Simulation summary

Compound, Space group, Case, Method, Remark, Result
ring opening of adsorbed cyclo[C(CC)CHCH(O)CHCH] to CHCHCH(O)CHCCC* on Ru(10-11), -, -, RPBE//rev-vdW-DF2, not checked against measurements, reaction energy (each species adsorbed separately) 0.43 eV
amorphous In-Ga-Zn oxide (In:Ga:Zn = 3:1:1), -, "O atom (bonded to 2 Ga and 1 Zn; 3.47 Å from the defect) at an O vacancy holding two H (charge 0; as two H on metals; the missing O was bonded to 1 In and 3 Zn; nearest metals Zn at 1.9 Å, Zn at 2.1 Å, In at 2.1 Å, Zn at 2.8 Å and Zn at 3.3 Å)", r2SCAN meta-GGA, such values missed their lab check; a learned potential made the glass, quadrupole coupling C_Q of ¹⁷O 4.36 MHz; field-gradient asymmetry η 0.38
wurtzite GaN, P6_3mc, "(N_i + Al_Ga) complex, charge 0, spin 1/2, about C1 symmetry, nucleus: Ga with 4 N at 1.86 to 1.93 Å, 1.86 Å from the atom with the most spin", HSE06 hybrid DFT, the isotropic part lacks core polarization, principal ⁶⁹Ga hyperfine value (smallest in size) -73.6 MHz; principal ⁶⁹Ga hyperfine value (middle in size) -78.7 MHz; principal ⁶⁹Ga hyperfine value (largest in size) -82.7 MHz
PtCl(OH)5²⁻ ion in water solution, -, "octahedral, singlet", ωB97M-V/SMD//B3LYP-D4 with no outer waters, -, Wiberg bond order from Pt to Cl 0.43; lowest Wiberg bond order from Pt to hydroxide 0.45; highest Wiberg bond order from Pt to hydroxide 0.49
wurtzite Al0.67Sc0.33N with B on 4.17% of the cation sites, -, "stress-free, one quasi-random Al30Sc16B2N48 cell, uniform polarization reversal through the layered hexagonal structure", DFT (PBEsol), -, spontaneous polarization (half the charge switched along c) 106.0 μC/cm²
amorphous HfO2 with 6.7 OH/nm², -, "pivalic acid adsorbed, 1.19 nm² cell, gas at 10 Pa", transition-state theory on ωB97M-V//r²SCAN+rVV10, not checked against measurements; one patch of a glass that a learned potential made, "log10 of the equilibrium fractional coverage by the intact molecule, ignoring reactions (250 °C) -0.1"
monoclinic P21/c Hf0.5Zr0.5O2 with 6.25% cation-site Ga doping and 1.56% of O sites vacant for charge compensation, -, "clamped to the polar phase's (001) plane at 0% biaxial strain, in its own lowest orientation, one quasi-random Hf15Zr15Ga2O63 cell", r²SCAN+rVV10, -, effective coordination number of Ga 5.2; mean bond length of Ga 1.993 Å; effective coordination number of Hf 6.6; mean bond length of Hf 2.124 Å; effective coordination number of Zr 6.6; mean bond length of Zr 2.132 Å
ordered Hf0.5Zr0.5O2, Pc, "(Vac_O + Ga_Hf) complex, polar orthorhombic phase, Hf and Zr in alternate (001) planes, charge +1, on the O site with 2 Hf at 2.04 to 2.14 Å and 1 Zr at 2.17 Å", r2SCAN meta-GGA, "such values missed their lab check, which had only other elements; the frozen core may make Hf's shifts 10 to 20% too large", initial-state Hf 4f binding-energy shift from the perfect crystal (one atom 3.1 Å from the defect's centre) 0.37 eV
"Ge-doped t-Hf0.5Zr0.5O2 (P42/nmc) with 3.12% cation substitution and 3.12% of O sites vacant, the vacancies left uncompensated", -, "stress-free, one quasi-random Zr16Hf15GeO62 cell", r²SCAN+rVV10, not checked against measurements, shortest edge of the pseudocubic cell 5.063 Å; middle edge of the pseudocubic cell 5.066 Å; longest edge of the pseudocubic cell 5.189 Å
low-density a-InGaZnO4 (ρ = 5.53 g/cm³), -, "O atom (bonded to 1 In and 2 Ga; to 1 In, 2 Ga and 1 Zn without the defect; 2.85 Å from the defect) at an O vacancy (charge +2; the missing O was bonded to 2 In and 2 Ga; nearest metals In at 2.3 Å, Ga at 2.5 Å, In at 2.6 Å, Ga at 3.0 Å and Ga at 3.3 Å)", HSE06 on r²SCAN geometries, such values missed their lab check; a learned potential made the glass, quadrupole coupling C_Q of ¹⁷O 5.78 MHz
reaction AlH(N(CH3)2)2* → Al(N(CH3)2)2* + H* on Al-terminated θ-CuAl2(001), -, -, optB88-vdW//rev-vdW-DF2, the same calculation in rev-vdW-DF2 missed its lab check, activation barrier from the adsorbed reactant 0.81 eV; energy of the transition state relative to the gas-phase reactant -1.93 eV
β-ZrF4 (100) surface, -, "reaction Zr(Me2amd)* + 3 F* → Zr vacancy + ZrF3(Me2amd)(g) (Me2amd = N,N'-dimethylacetamidinate) at a top Zr atom (originally bonded to 6 F), 1.54 nm² cell", HSE06-D3(BJ)//r²SCAN+rVV10, not checked against measurements, desorption energy of the etch product 3.73 eV
substitutional P impurity at a lattice site 2.5 Å beneath the (110) surface of Cu, -, -, RPBE on rescaled rev-vdW-DF2 geometries, the same calculation in rev-vdW-DF2 missed its lab check on pure metals, "substitution energy (P taken from gaseous PH3 minus 3/2 H2, Cu returned to solid Cu) 0.40 eV; segregation energy (from the like site 3.7 Å deep, negative if this site is favored) 0.03 eV"
TaN, Fm-3m, "randomly placed Cl atoms on N sites, 2.9 per 100 lattice sites, or 6% of the N sites", LDA on PBEsol geometries, the perfect host distorts too, density of states at the Fermi level 0.33 states/(eV atom)
amorphous SiO2 with 4.1 OH/nm², -, "dichlorobis(cyclopentadienyl)hafnium adsorbed on a full inhibitor layer of (dimethylamino)trimethylsilane (bound by SiMe3(NMe2) + H* → SiC3H9* + C2H7N; 2.8 per nm²), less one molecule per cell,, 1.45 nm² cell, gas at 10 Pa", transition-state theory on optB88-vdW//r²SCAN+rVV10, not checked against measurements; one patch of a glass that a learned potential made; the slab has a lower form; with estimated vibrations, "log10 of the equilibrium fractional coverage by the intact molecule, ignoring reactions (250 °C) -4.0"
subsurface interstitial F in stepped Mo(321), -, "the most weakly bound atom of an adsorbed layer of 5.4 F atoms/nm² (3 per cell), with the others left on the surface, most stable site 2.15 to 4.3 Å deep", BEEF-vdW on rescaled rev-vdW-DF2 geometries, the same calculation in rev-vdW-DF2 missed its lab check on pure metals, energy relative to F on the surface 5.91 eV